First-principles data

a-InGaZnO (In:Ga:Zn = 10:1:1), In atom (bonded to 6 O; 3.81 Å from the defect) at interstitial H (charge +1; as a hydroxyl; nearest metals In at 2.6 Å, In at 2.6 Å, Ga at 2.7 Å, In at 3.1 Å and Zn at 3.2 Å) by LAK on r2SCAN geometries (remark: such values missed their lab check, which had only other elements; a learned potential made the glass) -> ¹¹⁵In C_Q 210 MHz
amorphous InGaZnO₄ with a low mass density of 5.53 g cm⁻³, In atom (bonded to 5 O; 2.84 Å from the defect) at interstitial H (charge -1; as a hydroxyl; nearest metals Ga at 2.4 Å, In at 2.6 Å, In at 2.8 Å, Ga at 2.8 Å and In at 2.8 Å) by r2SCAN (remark: such values missed their lab check, which had only other elements; a learned potential made the glass; the structure isn't a minimum in HSE06; metals trap two of the electrons, and in HSE06 such forms are almost never as stable as charge +1; includes a lasting rearrangement of the glass) -> ¹¹⁵In C_Q 263 MHz, quadrupole asymmetry parameter η 0.41
a-InGaZnO (In:Ga:Zn = 2:3:1), In atom (bonded to 5 O; to 6 O without the defect; 2.50 Å from the defect) at an O vacancy holding one H (charge +1; as H on metal; the missing O was bonded to 2 In, 1 Ga and 1 Zn; nearest metals Ga at 1.8 Å, In at 2.1 Å, Zn at 2.5 Å, In at 2.5 Å and In at 3.6 Å) by r2SCAN (remark: such values missed their lab check, which had only other elements; a learned potential made the glass) -> ¹¹⁵In C_Q -289 MHz, quadrupole asymmetry parameter η 0.67
a-InGaZnO (In:Ga:Zn = 2:1:1), In atom (bonded to 5 O; 3.97 Å from the defect) at an O vacancy holding one H (charge -1; as H on metal; the missing O was bonded to 1 In, 1 Ga and 2 Zn; nearest metals In at 1.8 Å, Zn at 2.0 Å, Zn at 2.3 Å, Ga at 2.7 Å and Ga at 3.5 Å) by HSE06 on r2SCAN geometries (remark: such values missed their lab check, which had only other elements; a learned potential made the glass; it may ionize in a larger cell; metals trap two of the electrons, and in HSE06 such forms are almost never as stable as charge +1) -> ¹¹⁵In C_Q -301 MHz